CoTaSi (Cmcm), without spin polarization
functional: r²SCAN
bulk modulus: 262 GPa

CrTi3C4 (Pm-3m), without spin polarization
functional: r²SCAN
density: 5.24 g/cm³
cohesive energy: 6.60 eV/atom
states at Fermi level: 0.57 per eV per atom

Rb2CuVS4 (F222)
functional: r²SCAN+rVV10
shear modulus: 10 GPa
Young's modulus: 26 GPa

Li2RhH6 (Fm-3m)
functional: r²SCAN
formation energy: -0.1 eV per atom

FeMnLaGe2 (Cmme)
functional: r²SCAN
formation energy: -0.5 eV per atom

CoCuLu2O6 (P21/c)
functional: r²SCAN
density: 9.22 g/cm³
cohesive energy: 5.86 eV/atom

Li7Cu2Cl11 (P-1)
functional: r²SCAN
volume: 19 Å³ per atom

ZrCdRbF7 (P21/m)
functional: r²SCAN
formation energy: -3.4 eV per atom